[PBEsol] Pb2TlNbO6 (space group Amm2): CBM effective mass = 0.54 mₑ
[PBEsol] HfTi3O8 (space group Immm), +0.75% biaxial strain in the (001) plane (remark: doubtful): CBM effective mass = 1.01 mₑ
[PBEsol] Sc2InAlN4 (space group P3m1): CBM effective mass = 0.25 mₑ
[rev-vdW-DF2] Sc2Ge2Te5 (space group P-3m1): CBM effective mass = 0.50 mₑ
[PBE] Pb2ZrSnO6 (space group Amm2), (100) in-plane biaxial strain of -2.25%: CBM effective mass = 0.29 mₑ
[r2SCAN] BiGa2N3 (space group Cm): CBM effective mass = 0.52 mₑ
[LAK] Cs2CdPbBr6 (space group Fm-3m), -2% biaxial strain in the (001) plane: CBM effective mass = 0.29 mₑ
[PBE] Sr2ZrHfO6 (space group P4/mbm): CBM effective mass = 0.68 mₑ
[PBEsol] Sr2BiTaO6 (space group Pmm2): CBM effective mass = 2.48 mₑ
[PBEsol] Zn5S2Se2Te (space group I-4m2): CBM effective mass = 0.11 mₑ
[r2SCAN+D3(BJ)] Al4Se3S (space group P3m1): CBM effective mass = 0.61 mₑ
[PBEsol] cinnabar-type mercury selenide: CBM effective mass = 1.29 mₑ [expt.: HgSe (F-43m): electron mass 0.03 m_e (density-of-states)]